compound & symmetry & method & result \\
\hline
Y$_2$Ag$_3$Zn & Fmmm, no. 69 & DFT (r2SCAN) & unscreened plasma energy of free electrons 4.67 eV; least unscreened plasma energy over polarisations 4.03 eV; lowest plasmon 11.74 eV; plasmonic quality −ε1/ε2 at 633 nm 1.3; sunlight absorbed by an opaque piece 29 %; daylight through a 10 nm film 44 % \\
KLi$_4$NbO$_5$ & P$\bar{1}$, no. 2 & DFT (r2SCAN) & elastic constant (C44) 34.4 GPa; elastic constant (C55) 46.8 GPa; elastic constant (C66) 49.2 GPa; elastic constant (C14) 0.9 GPa; elastic constant (C15) -2.4 GPa; elastic constant (C16) 0.2 GPa \\